| Formula | Case | Functional | Remark | Result |
|---|---|---|---|---|
| the gas-phase ligand exchange CrO2Cl2 + AlH(CH3)2 → CrH(O)2Cl + Al(CH3)2Cl | - | transition-state theory with Eckart tunneling on PBE0-D3(BJ)//ωB97X-D3(BJ) | not checked against measurements; one step's saddle wasn't found in DFT; overstated, as the saddle lies below the reactants | log₁₀ of the second-order rate constant (cm³ molecule⁻¹ s⁻¹) in the infinite-pressure limit at 100 °C -12.4; log₁₀ of the second-order rate constant (cm³ molecule⁻¹ s⁻¹) in the infinite-pressure limit at 200 °C -12.9; log₁₀ of the second-order rate constant (cm³ molecule⁻¹ s⁻¹) in the infinite-pressure limit at 300 °C -13.2; log₁₀ of the second-order rate constant (cm³ molecule⁻¹ s⁻¹) in the infinite-pressure limit at 400 °C -13.4 |
| gas-phase oxidative addition RhCp(CO) + HF → RhHCpF(CO) | - | transition-state theory with Eckart tunneling on PW6B95-D3(BJ)//ωB97X-D3(BJ) | the same calculation in ωB97M-V missed its lab check on rates; may be far slower at low pressure | log₁₀ of the second-order rate constant (cm³ molecule⁻¹ s⁻¹) in the infinite-pressure limit at 100 °C -15.3; log₁₀ of the second-order rate constant (cm³ molecule⁻¹ s⁻¹) in the infinite-pressure limit at 200 °C -14.9; log₁₀ of the second-order rate constant (cm³ molecule⁻¹ s⁻¹) in the infinite-pressure limit at 300 °C -14.6; log₁₀ of the second-order rate constant (cm³ molecule⁻¹ s⁻¹) in the infinite-pressure limit at 400 °C -14.4 |
| gas-phase proton-transfer reaction SiCl3F + HF → SiCl2F2 + HCl | - | transition-state theory with Eckart tunneling on CCSD(T)//ωB97X-D3(BJ) | the same calculation in ωB97M-V missed its lab check on rates | log₁₀ of the second-order rate constant (cm³ molecule⁻¹ s⁻¹) in the infinite-pressure limit at 100 °C -31.0; log₁₀ of the second-order rate constant (cm³ molecule⁻¹ s⁻¹) in the infinite-pressure limit at 200 °C -27.2; log₁₀ of the second-order rate constant (cm³ molecule⁻¹ s⁻¹) in the infinite-pressure limit at 300 °C -24.7; log₁₀ of the second-order rate constant (cm³ molecule⁻¹ s⁻¹) in the infinite-pressure limit at 400 °C -22.9 |
| gas-phase reaction MoH2Cp2 + Si(OCH3)(OSiH3)3 → MoH2(CH3O)Cp + Si(OSiH3)3(cyclo[CHCHCHCHCH]) | second reactant: a molecular model of a methoxy group; surface modeled: silica | transition-state theory with Eckart tunneling on PW6B95-D3(BJ)//ωB97X-D3(BJ) | not checked against measurements | log₁₀ of the second-order rate constant (cm³ molecule⁻¹ s⁻¹) in the infinite-pressure limit at 100 °C -46.7; log₁₀ of the second-order rate constant (cm³ molecule⁻¹ s⁻¹) in the infinite-pressure limit at 200 °C -40.6; log₁₀ of the second-order rate constant (cm³ molecule⁻¹ s⁻¹) in the infinite-pressure limit at 300 °C -36.5; log₁₀ of the second-order rate constant (cm³ molecule⁻¹ s⁻¹) in the infinite-pressure limit at 400 °C -33.6 |
| gas-phase oxidative addition CuCp + CH3CH2I → Cu(C2H5)CpI | - | transition-state theory with Eckart tunneling on PW6B95-D3(BJ)//ωB97X-D3(BJ) | the same calculation in ωB97M-V missed its lab check on rates; overstated, as the saddle lies below the reactants; may be far slower at low pressure; backside and radical paths weren't searched | log₁₀ of the second-order rate constant (cm³ molecule⁻¹ s⁻¹) in the infinite-pressure limit at 100 °C -9.6; log₁₀ of the second-order rate constant (cm³ molecule⁻¹ s⁻¹) in the infinite-pressure limit at 200 °C -9.9; log₁₀ of the second-order rate constant (cm³ molecule⁻¹ s⁻¹) in the infinite-pressure limit at 300 °C -10.4; log₁₀ of the second-order rate constant (cm³ molecule⁻¹ s⁻¹) in the infinite-pressure limit at 400 °C -10.9 |
| the gas-phase protolysis Rh(CH2CHCHCH2)Cp + CH3C(O)OH → Rh(CH2CHCHCH2)(CH3C(O)O) + CpH | - | transition-state theory with Eckart tunneling on r²SCAN-D4//ωB97X-D3(BJ) | the same calculation in ωB97M-V missed its lab check on rates | log₁₀ of the second-order rate constant (cm³ molecule⁻¹ s⁻¹) in the infinite-pressure limit at 100 °C -27.7; log₁₀ of the second-order rate constant (cm³ molecule⁻¹ s⁻¹) in the infinite-pressure limit at 200 °C -25.0; log₁₀ of the second-order rate constant (cm³ molecule⁻¹ s⁻¹) in the infinite-pressure limit at 300 °C -23.3; log₁₀ of the second-order rate constant (cm³ molecule⁻¹ s⁻¹) in the infinite-pressure limit at 400 °C -22.0 |
| gas-phase formation of TiCl3I and SiH2ICH3 from Ti(CH3)Cl3 and SiH2I2 via ligand exchange | - | transition-state theory with Eckart tunneling on PW6B95-D3(BJ)//ωB97X-D3(BJ) | not checked against measurements | log₁₀ of the second-order rate constant (cm³ molecule⁻¹ s⁻¹) in the infinite-pressure limit at 100 °C -28.7; log₁₀ of the second-order rate constant (cm³ molecule⁻¹ s⁻¹) in the infinite-pressure limit at 200 °C -26.1; log₁₀ of the second-order rate constant (cm³ molecule⁻¹ s⁻¹) in the infinite-pressure limit at 300 °C -24.5; log₁₀ of the second-order rate constant (cm³ molecule⁻¹ s⁻¹) in the infinite-pressure limit at 400 °C -23.3 |
| the gas-phase protolysis WO2Cl2 + CH3CH(CH3)OH → WO2(CH3CH(CH3)O)Cl + HCl | - | transition-state theory with Eckart tunneling on ωB97M-V//ωB97X-D3(BJ) | this method missed its lab check on rates | log₁₀ of the second-order rate constant (cm³ molecule⁻¹ s⁻¹) in the infinite-pressure limit at 100 °C -17.0; log₁₀ of the second-order rate constant (cm³ molecule⁻¹ s⁻¹) in the infinite-pressure limit at 200 °C -16.8; log₁₀ of the second-order rate constant (cm³ molecule⁻¹ s⁻¹) in the infinite-pressure limit at 300 °C -16.5; log₁₀ of the second-order rate constant (cm³ molecule⁻¹ s⁻¹) in the infinite-pressure limit at 400 °C -16.3 |
| gas-phase addition MoO2(acac)2 + Si2H6 → MoO(SiH3O)(SiH3)(acac)2 | acac: acetylacetonate | transition-state theory with Eckart tunneling on PBE0-D3(BJ)//ωB97X-D3(BJ) | not checked against measurements; a lower saddle may exist; may be far slower at low pressure | log₁₀ of the second-order rate constant (cm³ molecule⁻¹ s⁻¹) in the infinite-pressure limit at 100 °C -38.3; log₁₀ of the second-order rate constant (cm³ molecule⁻¹ s⁻¹) in the infinite-pressure limit at 200 °C -33.6; log₁₀ of the second-order rate constant (cm³ molecule⁻¹ s⁻¹) in the infinite-pressure limit at 300 °C -30.5; log₁₀ of the second-order rate constant (cm³ molecule⁻¹ s⁻¹) in the infinite-pressure limit at 400 °C -28.3 |
| gas-phase ligand exchange Rh(Me-amd)(CO)2 + SiH2Cl2 → RhCl(CO)2 + SiH2ClN(C(CH3)(NCH3))(CH3) | Me-amd: N,N'-dimethylacetamidinate | transition-state theory with Eckart tunneling on PBE0-D3(BJ)//ωB97X-D3(BJ) | not checked against measurements; a lower saddle may exist | log₁₀ of the second-order rate constant (cm³ molecule⁻¹ s⁻¹) in the infinite-pressure limit at 100 °C -19.8; log₁₀ of the second-order rate constant (cm³ molecule⁻¹ s⁻¹) in the infinite-pressure limit at 200 °C -19.1; log₁₀ of the second-order rate constant (cm³ molecule⁻¹ s⁻¹) in the infinite-pressure limit at 300 °C -18.6; log₁₀ of the second-order rate constant (cm³ molecule⁻¹ s⁻¹) in the infinite-pressure limit at 400 °C -18.2 |
| gas-phase abstraction process Al(CH3CH(CH3)O)(CH3)2 + H → Al(CH3CH(CH2)O)(CH3)2 + H2 | - | transition-state theory with Eckart tunneling on r²SCAN-D4//ωB97X-D3(BJ) | - | log₁₀ of the second-order rate constant (cm³ molecule⁻¹ s⁻¹) in the infinite-pressure limit at 100 °C -12.6; log₁₀ of the second-order rate constant (cm³ molecule⁻¹ s⁻¹) in the infinite-pressure limit at 200 °C -12.4; log₁₀ of the second-order rate constant (cm³ molecule⁻¹ s⁻¹) in the infinite-pressure limit at 300 °C -12.2; log₁₀ of the second-order rate constant (cm³ molecule⁻¹ s⁻¹) in the infinite-pressure limit at 400 °C -12.0 |
| gas-phase reaction of Pt(CH3)2 with H2S giving the oxidative-addition product PtH(CH3)2(SH) | - | transition-state theory with Eckart tunneling on CCSD(T)//ωB97X-D3(BJ) | the same calculation in ωB97M-V missed its lab check on rates; overstated, as the saddle lies below the reactants; may be far slower at low pressure; its basis overbinds saddles with such heavy atoms, so the barrier is probably too low | log₁₀ of the second-order rate constant (cm³ molecule⁻¹ s⁻¹) in the infinite-pressure limit at 100 °C -9.4; log₁₀ of the second-order rate constant (cm³ molecule⁻¹ s⁻¹) in the infinite-pressure limit at 200 °C -9.4; log₁₀ of the second-order rate constant (cm³ molecule⁻¹ s⁻¹) in the infinite-pressure limit at 300 °C -9.7; log₁₀ of the second-order rate constant (cm³ molecule⁻¹ s⁻¹) in the infinite-pressure limit at 400 °C -10.1 |
| the gas-phase ligand exchange Ga(CH3)3 + SiCl(CH3)3 → Ga(CH3)2Cl + Si(CH3)4 | - | transition-state theory with Eckart tunneling on PW6B95-D3(BJ)//ωB97X-D3(BJ) | not checked against measurements | log₁₀ of the second-order rate constant (cm³ molecule⁻¹ s⁻¹) in the infinite-pressure limit at 100 °C -32.9; log₁₀ of the second-order rate constant (cm³ molecule⁻¹ s⁻¹) in the infinite-pressure limit at 200 °C -29.2; log₁₀ of the second-order rate constant (cm³ molecule⁻¹ s⁻¹) in the infinite-pressure limit at 300 °C -26.8; log₁₀ of the second-order rate constant (cm³ molecule⁻¹ s⁻¹) in the infinite-pressure limit at 400 °C -25.0 |
| gas-phase formation of WO(C2H5)2F2 and Zn(C2H5)F from WO(C2H5)F3 and Zn(C2H5)2 via ligand exchange | - | transition-state theory with Eckart tunneling on PW6B95-D3(BJ)//ωB97X-D3(BJ) | not checked against measurements; overstated, as the saddle lies below the reactants | log₁₀ of the second-order rate constant (cm³ molecule⁻¹ s⁻¹) in the infinite-pressure limit at 100 °C -15.5; log₁₀ of the second-order rate constant (cm³ molecule⁻¹ s⁻¹) in the infinite-pressure limit at 200 °C -15.7; log₁₀ of the second-order rate constant (cm³ molecule⁻¹ s⁻¹) in the infinite-pressure limit at 300 °C -15.8; log₁₀ of the second-order rate constant (cm³ molecule⁻¹ s⁻¹) in the infinite-pressure limit at 400 °C -15.8 |
| the gas-phase ligand exchange YCl3 + SiH2Cl2 → YHCl2 + SiHCl3 | - | transition-state theory with Eckart tunneling on PBE0-D3(BJ)//ωB97X-D3(BJ) | not checked against measurements; in ωB97M-V at 300 °C it's limited by the products' separation, so only an upper bound | log₁₀ of the second-order rate constant (cm³ molecule⁻¹ s⁻¹) in the infinite-pressure limit at 100 °C -28.4; log₁₀ of the second-order rate constant (cm³ molecule⁻¹ s⁻¹) in the infinite-pressure limit at 200 °C -24.2; log₁₀ of the second-order rate constant (cm³ molecule⁻¹ s⁻¹) in the infinite-pressure limit at 300 °C -21.5; log₁₀ of the second-order rate constant (cm³ molecule⁻¹ s⁻¹) in the infinite-pressure limit at 400 °C -19.5 |
| the gas-phase oxygen transfer Ir(Me-amd)(CO)2 + N2O → IrO(Me-amd)(CO)2 + N2 | Me-amd: N,N'-dimethylacetamidinate | transition-state theory with Eckart tunneling on r²SCAN-D4//ωB97X-D3(BJ) | the same calculation in ωB97M-V missed its lab check on rates; spin-contaminated; a far lower saddle may exist | log₁₀ of the second-order rate constant (cm³ molecule⁻¹ s⁻¹) in the infinite-pressure limit at 100 °C -32.8; log₁₀ of the second-order rate constant (cm³ molecule⁻¹ s⁻¹) in the infinite-pressure limit at 200 °C -28.8; log₁₀ of the second-order rate constant (cm³ molecule⁻¹ s⁻¹) in the infinite-pressure limit at 300 °C -26.1; log₁₀ of the second-order rate constant (cm³ molecule⁻¹ s⁻¹) in the infinite-pressure limit at 400 °C -24.1 |
| gas-phase protolysis SiH(N(CH3)2)3 + HBr → SiHBr(N(CH3)2)2 + HN(CH3)2 | - | transition-state theory with Eckart tunneling on ωB97M-V//ωB97X-D3(BJ) | this method missed its lab check on rates; overstated, as the saddle lies below the reactants | log₁₀ of the second-order rate constant (cm³ molecule⁻¹ s⁻¹) in the infinite-pressure limit at 100 °C -11.9; log₁₀ of the second-order rate constant (cm³ molecule⁻¹ s⁻¹) in the infinite-pressure limit at 200 °C -12.4; log₁₀ of the second-order rate constant (cm³ molecule⁻¹ s⁻¹) in the infinite-pressure limit at 300 °C -12.7; log₁₀ of the second-order rate constant (cm³ molecule⁻¹ s⁻¹) in the infinite-pressure limit at 400 °C -12.8 |
| gas-phase protolysis SiH(N(CH3)2)3 + HCOOH → Si(N(CH3)2)3(OCHO) + H2 | - | transition-state theory with Eckart tunneling on PBE0-D3(BJ)//ωB97X-D3(BJ) | the same calculation in ωB97M-V missed its lab check on rates | log₁₀ of the second-order rate constant (cm³ molecule⁻¹ s⁻¹) in the infinite-pressure limit at 100 °C -30.1; log₁₀ of the second-order rate constant (cm³ molecule⁻¹ s⁻¹) in the infinite-pressure limit at 200 °C -27.0; log₁₀ of the second-order rate constant (cm³ molecule⁻¹ s⁻¹) in the infinite-pressure limit at 300 °C -25.0; log₁₀ of the second-order rate constant (cm³ molecule⁻¹ s⁻¹) in the infinite-pressure limit at 400 °C -23.6 |
| the gas-phase ligand exchange RuOF4 + AlI3 → RuOF3I + AlFI2 | - | transition-state theory with Eckart tunneling on r²SCAN-D4//ωB97X-D3(BJ) | not checked against measurements; in ωB97M-V at 300 °C it's limited by collisions, so only an upper bound; overstated, as the saddle lies below the reactants | log₁₀ of the second-order rate constant (cm³ molecule⁻¹ s⁻¹) in the infinite-pressure limit at 100 °C -9.7; log₁₀ of the second-order rate constant (cm³ molecule⁻¹ s⁻¹) in the infinite-pressure limit at 200 °C -9.7; log₁₀ of the second-order rate constant (cm³ molecule⁻¹ s⁻¹) in the infinite-pressure limit at 300 °C -9.6; log₁₀ of the second-order rate constant (cm³ molecule⁻¹ s⁻¹) in the infinite-pressure limit at 400 °C -9.6 |
| gas-phase oxidative addition MoHCp(CO)2 + CH4 → MoH2(CH3)Cp(CO)2 | - | transition-state theory with Eckart tunneling on PW6B95-D3(BJ)//ωB97X-D3(BJ) | the same calculation in ωB97M-V missed its lab check on rates; may be far slower at low pressure | log₁₀ of the second-order rate constant (cm³ molecule⁻¹ s⁻¹) in the infinite-pressure limit at 100 °C -15.9; log₁₀ of the second-order rate constant (cm³ molecule⁻¹ s⁻¹) in the infinite-pressure limit at 200 °C -15.4; log₁₀ of the second-order rate constant (cm³ molecule⁻¹ s⁻¹) in the infinite-pressure limit at 300 °C -15.0; log₁₀ of the second-order rate constant (cm³ molecule⁻¹ s⁻¹) in the infinite-pressure limit at 400 °C -14.6 |
| abstraction reaction F + Rh(Me-amd)(CO)2 → HF + Rh(CH3NC(CH3)NCH2)(CO)2 (gas phase) | Me-amd: N,N'-dimethylacetamidinate | transition-state theory with Eckart tunneling on ωB97M-V//ωB97X-D3(BJ) | not checked against measurements; in ωB97M-V at 300 °C it's limited by collisions, so only an upper bound; a lower saddle may exist; overstated, as the saddle lies below the reactants | log₁₀ of the second-order rate constant (cm³ molecule⁻¹ s⁻¹) in the infinite-pressure limit at 100 °C -9.3; log₁₀ of the second-order rate constant (cm³ molecule⁻¹ s⁻¹) in the infinite-pressure limit at 200 °C -9.2; log₁₀ of the second-order rate constant (cm³ molecule⁻¹ s⁻¹) in the infinite-pressure limit at 300 °C -9.2; log₁₀ of the second-order rate constant (cm³ molecule⁻¹ s⁻¹) in the infinite-pressure limit at 400 °C -9.2 |
| gas-phase reaction of MoI4 with N2H4 giving the oxidative-addition product Mo(NH2)2I4 | - | transition-state theory with Eckart tunneling on r²SCAN-D4//ωB97X-D3(BJ) | the same calculation in ωB97M-V missed its lab check on rates; a lower saddle may exist; needs a change of spin, so may be far slower; may be far slower at low pressure; a path in another spin may be far faster | log₁₀ k∞ at 100 °C (triplet PES, k∞ in cm³ molec⁻¹ s⁻¹) -18.7; log₁₀ k∞ at 200 °C (triplet PES, k∞ in cm³ molec⁻¹ s⁻¹) -17.7; log₁₀ k∞ at 300 °C (triplet PES, k∞ in cm³ molec⁻¹ s⁻¹) -17.1; log₁₀ k∞ at 400 °C (triplet PES, k∞ in cm³ molec⁻¹ s⁻¹) -16.5 |
| the gas-phase protolysis HfF4 + CH3C(O)OH → Hf(CH3C(O)O)F3 + HF | - | transition-state theory with Eckart tunneling on PBE0-D3(BJ)//ωB97X-D3(BJ) | the same calculation in ωB97M-V missed its lab check on rates; overstated, as the saddle lies below the reactants | log₁₀ of the second-order rate constant (cm³ molecule⁻¹ s⁻¹) in the infinite-pressure limit at 100 °C -11.3; log₁₀ of the second-order rate constant (cm³ molecule⁻¹ s⁻¹) in the infinite-pressure limit at 200 °C -12.0; log₁₀ of the second-order rate constant (cm³ molecule⁻¹ s⁻¹) in the infinite-pressure limit at 300 °C -12.4; log₁₀ of the second-order rate constant (cm³ molecule⁻¹ s⁻¹) in the infinite-pressure limit at 400 °C -12.6 |
| gas-phase formation of SiH(CH3)3 and Al(CH3)2Cl from SiHCl(CH3)2 and Al(CH3)3 via ligand exchange | - | transition-state theory with Eckart tunneling on ωB97M-V//ωB97X-D3(BJ) | not checked against measurements | log₁₀ of the second-order rate constant (cm³ molecule⁻¹ s⁻¹) in the infinite-pressure limit at 100 °C -26.6; log₁₀ of the second-order rate constant (cm³ molecule⁻¹ s⁻¹) in the infinite-pressure limit at 200 °C -24.2; log₁₀ of the second-order rate constant (cm³ molecule⁻¹ s⁻¹) in the infinite-pressure limit at 300 °C -22.5; log₁₀ of the second-order rate constant (cm³ molecule⁻¹ s⁻¹) in the infinite-pressure limit at 400 °C -21.4 |
| the gas-phase reaction Ru(acac)2(CO) + SiH3NHSiH3 → RuH(N(SiH3)2)(acac)2(CO) | second reactant: a molecular model of an imide bridge; surface modeled: silicon nitride; acac: acetylacetonate | transition-state theory with Eckart tunneling on r²SCAN-D4//ωB97X-D3(BJ) | not checked against measurements | log₁₀ of the second-order rate constant (cm³ molecule⁻¹ s⁻¹) in the infinite-pressure limit at 100 °C -28.5; log₁₀ of the second-order rate constant (cm³ molecule⁻¹ s⁻¹) in the infinite-pressure limit at 200 °C -25.9; log₁₀ of the second-order rate constant (cm³ molecule⁻¹ s⁻¹) in the infinite-pressure limit at 300 °C -24.2; log₁₀ of the second-order rate constant (cm³ molecule⁻¹ s⁻¹) in the infinite-pressure limit at 400 °C -22.9 |
| gas-phase formation of InH3 and SiH3Cl from InH2Cl and SiH4 via ligand exchange | - | transition-state theory with Eckart tunneling on ωB97M-V//ωB97X-D3(BJ) | not checked against measurements | log₁₀ of the second-order rate constant (cm³ molecule⁻¹ s⁻¹) in the infinite-pressure limit at 100 °C -24.1; log₁₀ of the second-order rate constant (cm³ molecule⁻¹ s⁻¹) in the infinite-pressure limit at 200 °C -21.7; log₁₀ of the second-order rate constant (cm³ molecule⁻¹ s⁻¹) in the infinite-pressure limit at 300 °C -20.0; log₁₀ of the second-order rate constant (cm³ molecule⁻¹ s⁻¹) in the infinite-pressure limit at 400 °C -18.9 |
| gas-phase proton-transfer reaction MoO2Cl2 + PH3 → MoO2(PH2)Cl + HCl | - | transition-state theory with Eckart tunneling on r²SCAN-D4//ωB97X-D3(BJ) | the same calculation in ωB97M-V missed its lab check on rates | log₁₀ of the second-order rate constant (cm³ molecule⁻¹ s⁻¹) in the infinite-pressure limit at 100 °C -28.7; log₁₀ of the second-order rate constant (cm³ molecule⁻¹ s⁻¹) in the infinite-pressure limit at 200 °C -25.4; log₁₀ of the second-order rate constant (cm³ molecule⁻¹ s⁻¹) in the infinite-pressure limit at 300 °C -23.2; log₁₀ of the second-order rate constant (cm³ molecule⁻¹ s⁻¹) in the infinite-pressure limit at 400 °C -21.6 |
| the gas-phase oxidative addition Mo(CO)5 + HBr → MoHBr(CO)5 | - | transition-state theory with Eckart tunneling on PBE0-D3(BJ)//ωB97X-D3(BJ) | the same calculation in ωB97M-V missed its lab check on rates; part of the path wasn't followed, so the barrier may be higher; overstated, as the saddle lies below the reactants; may be far slower at low pressure | log₁₀ of the second-order rate constant (cm³ molecule⁻¹ s⁻¹) in the infinite-pressure limit at 100 °C -9.6; log₁₀ of the second-order rate constant (cm³ molecule⁻¹ s⁻¹) in the infinite-pressure limit at 200 °C -9.6; log₁₀ of the second-order rate constant (cm³ molecule⁻¹ s⁻¹) in the infinite-pressure limit at 300 °C -9.9; log₁₀ of the second-order rate constant (cm³ molecule⁻¹ s⁻¹) in the infinite-pressure limit at 400 °C -10.2 |
| gas-phase proton-transfer reaction Nb(CH3)3Cl2 + HCOOH → Nb(HCOO)(CH3)2Cl2 + CH4 | - | transition-state theory with Eckart tunneling on r²SCAN-D4//ωB97X-D3(BJ) | the same calculation in ωB97M-V missed its lab check on rates | log₁₀ of the second-order rate constant (cm³ molecule⁻¹ s⁻¹) in the infinite-pressure limit at 100 °C -16.3; log₁₀ of the second-order rate constant (cm³ molecule⁻¹ s⁻¹) in the infinite-pressure limit at 200 °C -16.1; log₁₀ of the second-order rate constant (cm³ molecule⁻¹ s⁻¹) in the infinite-pressure limit at 300 °C -15.9; log₁₀ of the second-order rate constant (cm³ molecule⁻¹ s⁻¹) in the infinite-pressure limit at 400 °C -15.8 |
| the gas-phase insertion WH2Cp2 + SiF2 → WH(SiHF2)Cp2 | - | transition-state theory with Eckart tunneling on ωB97M-V//ωB97X-D3(BJ) | this method missed its lab check on rates; may be far slower at low pressure | log₁₀ of the second-order rate constant (cm³ molecule⁻¹ s⁻¹) in the infinite-pressure limit at 100 °C -30.3; log₁₀ of the second-order rate constant (cm³ molecule⁻¹ s⁻¹) in the infinite-pressure limit at 200 °C -27.1; log₁₀ of the second-order rate constant (cm³ molecule⁻¹ s⁻¹) in the infinite-pressure limit at 300 °C -24.9; log₁₀ of the second-order rate constant (cm³ molecule⁻¹ s⁻¹) in the infinite-pressure limit at 400 °C -23.4 |
| WOCl4(g) + HN(CH3)2(g) → WO(N(CH3)2)Cl3(g) + HCl(g) | - | transition-state theory with Eckart tunneling on CCSD(T)//ωB97X-D3(BJ) | the same calculation in ωB97M-V missed its lab check on rates; its basis overbinds saddles with such heavy atoms, so the barrier is probably too low | log₁₀ of the second-order rate constant (cm³ molecule⁻¹ s⁻¹) in the infinite-pressure limit at 100 °C -17.4; log₁₀ of the second-order rate constant (cm³ molecule⁻¹ s⁻¹) in the infinite-pressure limit at 200 °C -16.8; log₁₀ of the second-order rate constant (cm³ molecule⁻¹ s⁻¹) in the infinite-pressure limit at 300 °C -16.4; log₁₀ of the second-order rate constant (cm³ molecule⁻¹ s⁻¹) in the infinite-pressure limit at 400 °C -16.1 |
| gas-phase protolysis Si(CH3)(N(CH3)2)(NH2)2 + NH3 → Si(N(CH3)2)(NH2)3 + CH4 | - | transition-state theory with Eckart tunneling on PBE0-D3(BJ)//ωB97X-D3(BJ) | the same calculation in ωB97M-V missed its lab check on rates | log₁₀ of the second-order rate constant (cm³ molecule⁻¹ s⁻¹) in the infinite-pressure limit at 100 °C -38.6; log₁₀ of the second-order rate constant (cm³ molecule⁻¹ s⁻¹) in the infinite-pressure limit at 200 °C -33.5; log₁₀ of the second-order rate constant (cm³ molecule⁻¹ s⁻¹) in the infinite-pressure limit at 300 °C -30.1; log₁₀ of the second-order rate constant (cm³ molecule⁻¹ s⁻¹) in the infinite-pressure limit at 400 °C -27.7 |